| compound | space group | functional | result |
|---|---|---|---|
| orthorhombic lanthanum monogermanide (LaGe) | Pnma | r2SCAN meta-GGA | states at the Fermi level per eV per atom of its element (La 5d) 1.00; states at the Fermi level per eV per atom of its element (La 4f) 0.085; states at the Fermi level per eV per atom of its element (Ge 4s) 0.035; states at the Fermi level per eV per atom of its element (Ge 4p) 0.26 |
| Ba4Zn2Ga3 | C2/m | r2SCAN meta-GGA | states at the Fermi level per eV per atom of its element (Ba 5d) 0.89; states at the Fermi level per eV per atom of its element (Zn 3d) 0.014; states at the Fermi level per eV per atom of its element (Ga 4s) 0.034; states at the Fermi level per eV per atom of its element (Ga 4p) 0.53 |
| ZrCu2Al4 | P21/m | r2SCAN meta-GGA | states at the Fermi level per eV per atom of its element (Zr 4d) 0.46; states at the Fermi level per eV per atom of its element (Cu 3d) 0.038; states at the Fermi level per eV per atom of its element (Al 3p) 0.11 |
| Cu3Au6Zn2 | P-1 | r2SCAN meta-GGA | states at the Fermi level per eV per atom of its element (Cu 3d) 0.098; states at the Fermi level per eV per atom of its element (Au 5d) 0.074; states at the Fermi level per eV per atom of its element (Zn 3d) 0.006 |